DFT results

DFT (PBE) predicts that Cu3Ni3Si2 [#166] has an electronic density of states near the Fermi level (within about 0.2 eV) of 0.412 states/eV per atom.